DFT results

When the reaction Ru(PhEt)(Et-chd·H)* + H2 → Ru(Et-chd·H)(H2)* + PhEt (with further changes of bonds) on β-Si3N4(0001) with 6.0 OH and 6.0 NH per nm², carrying the product of O-H* + Ru(PhEt)(Et-chd) → O-Ru(PhEt)(Et-chd·H)* (1.50 nm² cell) is calculated with HSE06-D3(BJ)//r2SCAN+rVV10 (remark: not checked against measurements; a lower path may exist; from a constrained structure, not a true saddle; the ligand could probably leave far faster unaided; the slab has a lower form), the activation energy Ea referenced to the adsorbed state is 0.68 eV and the energy of the transition state with respect to the separated reactants is 0.57 eV.
When the reaction C4H12NOSi* + H* → C4H13NOSi at a full inhibitor layer of bis(dimethylamino)dimethylsilane (bound by SiMe2(NMe2)2 + H* → SiC4H12N* + C2H7N; 1.9 per nm²) on model ruthenium native oxide, disordered RuO2 on Ru(0001), OH density 3.8 per nm² (1.57 nm² periodic slab model) is calculated with RPBE//r2SCAN+rVV10 (remark: r2SCAN+rVV10 missed its lab check on layers' densities and losses; its electronic state is in doubt; one patch of a glass that a learned potential made), the activation energy is 0.95 eV, the energy of reaction to the adsorbed products is 0.81 eV, the reaction energy to the separated products is -0.41 eV and the desorption energy of the gaseous by-product is -1.22 eV.
When the reaction C4H7O2* + H2 → nPrCOOH + H* at a full inhibitor layer of butanoic acid (bound by nPrCOOH + OH* → C4H7O2* + H2O; 4.5 per nm²) on amorphous Al2O3 with 7.2 OH per nm² (1.11 nm² cell) is calculated with r2SCAN+rVV10 (remark: this method missed its lab check on layers' densities and losses; a higher saddle may lie on the way; one patch of a glass that a learned potential made; the reference surface relaxed to a lower form; the slab has a lower form), the activation energy Ea referenced to the adsorbed state is 1.90 eV and the energy of the transition state with respect to the separated reactants is 1.81 eV.
We ran r2SCAN+rVV10 on the reaction Ru(acac)2(CO)2 → RuC12H14O6* (in which the surface's Si-Si bond parts; Ru(acac)2(CO)2 = bis(acetylacetonato)dicarbonylruthenium) on Si(100)-(2×1) with two H per dimer, one on each dimer atom (2.36 nm² periodic slab model) (remark: this method missed its lab check on barriers) and found that its activation energy Ea referenced to the adsorbed state is 2.30 eV and its energy of the transition state with respect to the separated reactants is 1.73 eV.
When the reaction Ru(tmm)(CO)3 → Ru(tmm)(CO)2* + CO* (Ru(tmm)(CO)3 = tricarbonyl(trimethylenemethane)ruthenium) at a full inhibitor layer of 1-octanethiol (bound by OctSH → C8H17S* + ½ H2; 5.6 per nm²), less one molecule per cell, on TiN(100) (clean surface) (1.78 nm² periodic slab model) is calculated with r2SCAN+rVV10 (remark: not checked against measurements; a higher saddle may lie on the way; from a constrained structure, not a true saddle; its electronic state is in doubt; the reference layer relaxed to a lower form), the activation energy Ea referenced to the adsorbed state is 2.48 eV.
We ran optB88-vdW//r2SCAN+rVV10 on the reaction F* + Hf(NMe2)4 → NMe2* + HfF(NMe2)3 (Hf(NMe2)4 = tetrakis(dimethylamido)hafnium) on fluorine-functionalized amorphous HfO2 at a coverage of 6.7 F/nm² (1.19 nm² periodic slab model) (remark: r2SCAN+rVV10 missed its lab check on barriers; crowded by its periodic images; one patch of a glass that a learned potential made; the slab has a lower form) and found that its activation energy Ea referenced to the adsorbed state is 0.59 eV and its energy of the transition state with respect to the separated reactants is -2.16 eV.
When the reaction C2H5O* → C2H4O + H* at a full inhibitor layer of ethanol (bound by EtOH → C2H5O* + ½ H2; 5.9 per nm²) on bare molybdenum(110) (1.54 nm² periodic slab model) is calculated with optB88-vdW//r2SCAN+rVV10 (remark: r2SCAN+rVV10 missed its lab check on layers' densities and losses; the initial surface has a lower form), the activation energy is 0.67 eV, the energy of reaction to the adsorbed products is -0.06 eV and the reaction energy to the separated products is 1.46 eV.
We ran r2SCAN+rVV10 on the reaction HfCp(OMe)3 → Hf(C5H5)(OMe)2* + OMe* (HfCp(OMe)3 = (cyclopentadienyl)trimethoxohafnium) on bare cubic TaN(100), distorted (1.54 nm² cell) (remark: this method missed its lab check on barriers; a structure isn't fully relaxed; the ideal slab's distortion is peculiar to this cell) and found that its activation energy Ea referenced to the adsorbed state is 1.93 eV and its energy of the transition state with respect to the separated reactants is -2.65 eV.
When the reaction C5H9O2* + H2O → tBuCOOH + OH* at a full inhibitor layer of pivalic acid (bound by tBuCOOH → C5H9O2* + ½ H2; 3.8 per nm²) on bare ruthenium(0001) (1.57 nm² periodic slab model) is calculated with rev-vdW-DF2//r2SCAN+rVV10 (remark: r2SCAN+rVV10 missed its lab check on layers' densities and losses), the activation energy Ea referenced to the adsorbed state is 0.80 eV, the energy of the transition state with respect to the separated reactants is -0.10 eV, the reaction energy to the adsorbed products, relative to the separated reactants is -0.12 eV, the reaction energy including product desorption, relative to the separated reactants is 0.81 eV, the reaction energy between isolated reactants and isolated products, surface annealed is 0.57 eV and the desorption energy of the gaseous by-product is 0.93 eV.
When the reaction Ru(acac)2(CO)2 → Ru(acac)2(CO)* + CO (Ru(acac)2(CO)2 = bis(acetylacetonato)dicarbonylruthenium) on hydroxylated monoclinic ZrO2(-111), with 4.5 bridging OH per nm² (1.33 nm² cell) is calculated with ωB97M-V//r2SCAN+rVV10 (remark: r2SCAN+rVV10 missed its lab check on barriers; crowded by its periodic images; includes a rearrangement of the surface; the adsorbed molecule has a nearly broken bond), the activation energy Ea referenced to the adsorbed state is 2.50 eV.
When the reaction Ru(EtCp)2 → C14H17Ru* + H* (by C-H scission, with the H going to the surface's O; Ru(EtCp)2 = bis(ethylcyclopentadienyl)ruthenium) on W(110) with a (2×1) overlayer of 0.5 ML O in threefold hollow sites (1.13 nm² periodic slab model) is calculated with rev-vdW-DF2//r2SCAN+rVV10 (remark: r2SCAN+rVV10 missed its lab check on barriers), the activation energy Ea referenced to the adsorbed state is 0.44 eV and the energy of the transition state with respect to the separated reactants is -0.41 eV.
We ran r2SCAN+rVV10 on the reaction C6H15O3Si* + H2 → Si(nPr)(OMe)3 + H* at a full inhibitor layer of trimethoxy(propyl)silane (bound by Si(nPr)(OMe)3 → SiC6H15O3* + ½ H2; 1.8 per nm²) on bare platinum(111) (1.67 nm² periodic slab model) (remark: this method missed its lab check on layers' densities and losses; the saddle may be that of another motion) and found that its activation energy Ea referenced to the adsorbed state is 0.21 eV, its energy of the transition state with respect to the separated reactants is 0.12 eV and its highest barrier measured from an on-path minimum is 0.74 eV.
When the reaction O-H* + Si(NCO)4 → O-Si(NCO)3* + HNCO on methylated amorphous SiO2 with 2.8 Si-CH3/nm² and 1.4 OH/nm² (model of SiOCH) (1.45 nm² periodic slab model) is calculated with ωB97M-V//r2SCAN+rVV10 (remark: r2SCAN+rVV10 missed its lab check on barriers; one patch of a glass that a learned potential made; the slab may have a lower form), the activation energy Ea referenced to the adsorbed state is 1.58 eV and the energy of the transition state with respect to the separated reactants is 0.60 eV.
When the reaction Mo(cht)(CO)3 → Mo(cht)(CO)2* + CO (Mo(cht)(CO)3 = tricarbonyl(cycloheptatriene)molybdenum) on model native oxide of W: a-WO3, 4.1 OH nm⁻² (1.46 nm² periodic slab model) is calculated with HSE06-D3(BJ)//r2SCAN+rVV10 (remark: r2SCAN+rVV10 missed its lab check on barriers; a structure isn't fully relaxed; one patch of a glass that a learned potential made; the path was followed in a higher electronic state), the activation energy Ea referenced to the adsorbed state is 1.66 eV and the energy of the transition state with respect to the separated reactants is 0.82 eV.
When the reaction Si-H* + SiH3Cl → Si-SiH3* + HCl on Si0.5Ge0.5(100)-(2×1) with the dangling bond of each dimer atom saturated by one H (1.22 nm² periodic slab model) is calculated with ωB97M-V//r2SCAN+rVV10 (remark: r2SCAN+rVV10 missed its lab check on barriers; one random arrangement of the alloy), the activation energy Ea referenced to the adsorbed state is 1.99 eV and the energy of the transition state with respect to the separated reactants is 1.64 eV.
We ran rev-vdW-DF2//r2SCAN+rVV10 on the reaction C8H18O3P* + H2O → OctPO3H2 + OH* at a full inhibitor layer of octylphosphonic acid (bound by OctPO3H2 → PC8H18O3* + ½ H2; 5.4 per nm²) on bare copper(111) (1.48 nm² periodic slab model) (remark: r2SCAN+rVV10 missed its lab check on layers' densities and losses; a higher saddle may lie on the way; an unconfirmed saddle; includes a rearrangement of the surface; other bonds change too) and found that its activation energy Ea referenced to the adsorbed state is 0.62 eV.
When the reaction O-H* + Ru(tmm)(CO)3 → O-Ru(CO)3(tmm·H)* (Ru(tmm)(CO)3 = tricarbonyl(trimethylenemethane)ruthenium) on La2O3(0001) (hexagonal, hydroxylated, 10.0 OH/nm²) (1.20 nm² periodic slab model) is calculated with ωB97M-V//r2SCAN+rVV10 (remark: r2SCAN+rVV10 missed its lab check on barriers; includes a rearrangement of the surface; the saddle may be that of another motion; the slab has a lower form; the surface has many forms, and lower ones may exist), the activation energy Ea referenced to the adsorbed state is 1.22 eV.